At the r²SCAN level, Cd2HgMg2Te6Zn (#5) shows a mean electron mass of 0.12 electron masses. According to PBEsol, an oxygen dopant on a nitrogen site (ON) (next to 4 Ta and 2 W) in N2TaW (#25) (12.5% O) has a density of states within about 0.4 eV of the Fermi level of 0.396 states/eV per atom. At the PBEsol level, Mn2O7V2 (#12) (remark: doubtful: it includes the strain energy of another functional's geometry) shows an energy of formation of -2.1 eV per atom. At the SevenNet-l3i5+D3(BJ) (machine-learned potential) level, a sheet of FOV (#59) (2 layers) shows a cleavage energy of 0.6 J/m². At the PBEsol+D3(BJ) level, a (11-20)-oriented GeO4Zn3 surface (#160) (5.1 Å film) shows an electron affinity of 4.2 eV. At the r²SCAN level, GaTi (#166) shows a lattice constant a of 4.456 Å, a lattice constant c of 5.460 Å, a density of 6.239 g/cm³, a mean distance to the nearest neighbour of 2.729 Å and a mean distance from Ga to its 8 nearest neighbours of 2.729 Å. At the PBEsol+D3 level, AlAsIn4P3Sb (#1) shows a mean electron mass of 0.06 electron masses. According to PET-OMat-S (machine-learned potential), a (010)-oriented B2FeNi surface (#38) (4.3 Å film) has a surface energy of 2.8 J/m².